Computed values

Crystal; Space group; Method; Mean mass of the heavier carrier [mₑ]
monoclinic PbBaO₂; C2/c; r²SCAN; 1.07